tetragonal Ca2Ni4PtAs3 in P-4m2
functional: DFT-r2SCAN
400–700 nm absorption cross section per volume of a sphere in water in the small-particle limit: 26 μm²/μm³
700–1350 nm absorption cross section per volume of a sphere in water in the small-particle limit: 6.4 μm²/μm³

trigonal AgNiRuF6 in P-31c
functional: r2SCAN+U
avg. Bader vol. (Ag): 20.2 Å³
avg. Bader vol. (Ni): 9.0 Å³
avg. Bader vol. (Ru): 12.5 Å³
avg. Bader vol. (F): 14.0 Å³

orthorhombic Ag2SnSbS4 in Pmn21
functional: r2SCAN+rVV10
absolute value of the nuclear quadrupole coupling constant of antimony: 108 MHz
highest NQR transition frequency for Sb: 29.8 MHz

tetragonal RaGdMn2O5 in P4/mmm
functional: r2SCAN+U
calculated Eg (with SOC): 0.00 eV

Li2PbZnO4 in P2/m
functional: DFT-r2SCAN
conduction-band density-of-states effective mass: 0.39 m0
conduction-band effective DOS at 300 K: 6e+18 cm^-3
ΔE to next CB: 3.98 eV
mh*: 1.8 m0
valence-band density-of-states effective mass: 4.2 m0
VB effective density of states at 300 K: 2.2e+20 cm^-3

cubic Mg6AlO8 in Fm-3m
functional: DFT-r2SCAN
number of 3p electrons per aluminum atom in filled states: 0.6
normalized first moment of the occupied Al 3p projected density of states about EF: -3.08 eV
number of 2p electrons per oxygen atom in filled states: 5.4
normalized first moment of the occupied O 2p projected density of states about EF: -1.78 eV

monoclinic Ca3PuN4 in P2/c
functional: r2SCAN shifted to the HSE06 gap
n at 589 nm along the indicatrix axis 16° from the crystallographic c axis: 2.40
principal refractive index at 589 nm (37° from a): 2.90
refractive index at 589 nm for light polarized along b: 3.69

Cs2RuCl5F in I4mm
functional: r2SCAN+rVV10
volume per atom: 28.1 Å³/atom

trigonal LaMg5Sb4 in P-3m1
functional: r2SCAN+rVV10
plasma energy ħω_p: 2.56 eV
rms electron group velocity at EF: 5.20 ×10⁵ m/s
figure of merit ρ0λ: 40.5 ×10⁻¹⁶ Ω m²
minimum plasma energy ħω_p: 0.81 eV
ωp,max: 3.08 eV
ρλ product along the best axis: 28.3 ×10⁻¹⁶ Ω m²

trigonal CaMg2OsH8 in P-3m1
functional: DFT-r2SCAN
ab-plane hole mass: 0.97 m0
hole effective mass along c: 19 m0

orthorhombic Hf2Ni2Al in Cmmm
functional: DFT-r2SCAN
calculated band gap: 0.00 eV

rhombohedral CaGa3(BO3)4 in R32
functional: DFT-r2SCAN
dNN(B–O): 1.36 Å
dNN(Ga–O): 1.91 Å
dNN(Ca–O): 2.39 Å

tetragonal LaGa2Al2 in I4/mmm
functional: DFT-r2SCAN
remark: metallic, and in good metals electrons carry most of the heat
electronic thermal conductivity κe at 300 K estimated using the Wiedemann-Franz law: 35 W/m-K
bulk/shear modulus ratio: 2.11
speed of sound (longitudinal): 4.83 km/s
shear-wave speed cs: 2.60 km/s
mean sound speed: 2.91 km/s
θD: 317 K
minimal lattice thermal conductivity (k_min): 0.75 W/m-K

monoclinic Eu3Al2As4 in C2/c
functional: r2SCAN+rVV10
G: 32.4 GPa
Young's modulus E: 81.0 GPa
Poisson's ratio ν: 0.25
ρ_calc: 5.91 g/cm^3
incompressibility K: 52.7 GPa
universal anisotropic index: 0.49
measured: density 5.718 g/cm³ (monoclinic, single crystal, 200 K, from X-ray cell)

tetragonal Ba2PdAu3Sb4 in P-4m2
functional: r2SCAN+rVV10
ε2^inter(0.5 eV): 72
ε2^inter(0.75 eV): 46
ε2^inter(1 eV): 25
ε2^inter(1.25 eV): 11
ε2^inter(1.5 eV): 9.6
ε2^inter(2 eV): 12

Mg2SnS in R-3m
functional: DFT-r2SCAN
calculated band gap: 0.00 eV

tetragonal LaBiOS2 in P4/nmm
functional: r2SCAN+rVV10
ab-plane hole mass: 0.16 m0
hole effective mass along c: 8.6 m0

MgPd15Bi4 in P4/mmm
functional: DFT-r2SCAN
plasma energy ħω_p: 2.75 eV
rms electron group velocity at EF: 3.42 ×10⁵ m/s
figure of merit ρ0λ: 25.1 ×10⁻¹⁶ Ω m²
minimum plasma energy ħω_p: 1.99 eV
ωp,max: 3.06 eV
ρλ product along the best axis: 20.5 ×10⁻¹⁶ Ω m²

AuSn5Sb4 in I4/mmm
functional: r2SCAN+rVV10
G: 24.3 GPa
Young's modulus E: 64.6 GPa
Poisson's ratio ν: 0.33
ρ_calc: 7.78 g/cm^3
incompressibility K: 63.1 GPa
universal anisotropic index: 3.4

triclinic CsNa2Cu2Cl6 in P-1
functional: r2SCAN+rVV10
dNN(Cu–Cl): 2.20 Å
dNN(Na–Cl): 2.74 Å
dNN(Cs–Cl): 3.39 Å

Ba2AgZn2 in C2/m
functional: DFT-r2SCAN
ε2^inter(3 eV): 4.0
ε2^inter(5 eV): 3.2

YbIn in Pm-3m
functional: DFT-r2SCAN
N(EF): 0.77 per eV per atom

tetragonal ScCu4ZnAl2 in P4/mmm
functional: DFT-r2SCAN
G: 43.7 GPa
Young's modulus E: 117 GPa
Poisson's ratio ν: 0.34
ρ_calc: 6.28 g/cm^3
incompressibility K: 120 GPa
universal anisotropic index: 4.6

Mg2Zn4Ga5 in Immm
functional: DFT-r2SCAN
principal EFG component Vzz at the Mg site: 0.54 ×10²¹ V/m²
EFG asymmetry parameter η at the Mg site: 0.02
absolute value of the nuclear quadrupole coupling constant of magnesium: 2.59 MHz
highest NQR transition frequency for Mg: 0.777 MHz
principal EFG component Vzz at the Zn site: 1.94 ×10²¹ V/m²
EFG asymmetry parameter η at the Zn site: 0.66

rhombohedral Zn3GaB6PO12 in R3m
functional: r2SCAN shifted to the HSE06 gap
n⊥c (λ = 589 nm): 1.86
real part of the refractive index for E ∥ c at 589 nm: 1.89

La2MgIr2Al in Ibam
functional: DFT-r2SCAN
G: 22.4 GPa
Young's modulus E: 61.6 GPa
Poisson's ratio ν: 0.37
ρ_calc: 8.96 g/cm^3
incompressibility K: 79.2 GPa
universal anisotropic index: 1.1

monoclinic Cm2AuP2O in C2/m
functional: DFT-r2SCAN
occupation number n_6d per Cm atom: 1.8
band center ε_6d − EF of occupied Cm states: -4.32 eV
occupation number n_5f per Cm atom: 7.1
band center ε_5f − EF of occupied Cm states: -3.69 eV
number of 5d electrons per gold atom in filled states: 9.5
normalized first moment of the occupied Au 5d projected density of states about EF: -5.80 eV

monoclinic LaPd2Sn2 in P21/m
functional: DFT-r2SCAN
Re(ε) at 633 nm: -6.1
imaginary dielectric function ε2(633 nm): 14

Ce2PtGa in Amm2
functional: DFT-r2SCAN
N(EF) with SOC: 1.20 per eV per atom

Y3Ir4Ge13 in Pm-3n
functional: DFT-r2SCAN
ρ_calc: 9.06 g/cm^3

NaTlTeF6 in P-31c
functional: DFT-r2SCAN
conduction-band density-of-states effective mass: 5.6 m0
conduction-band effective DOS at 300 K: 3.3e+20 cm^-3
ΔE to next CB: 0.00 eV
mh*: 1.4 m0
valence-band density-of-states effective mass: 1.4 m0
VB effective density of states at 300 K: 4.1e+19 cm^-3

tetragonal SrNiPdGa2 in I-4m2
functional: DFT-r2SCAN
bare conduction-electron plasma energy Ep: 5.38 eV
minimum principal-axis bare plasma energy ħω_p,min: 5.07 eV
lowest plasmon excitation energy: 12.58 eV
plasmonic FOM (−Re ε/Im ε) at 633 nm: 0.59
absorptance averaged over the solar spectrum in the opaque limit: 35 %
VLT (10 nm film): 37 %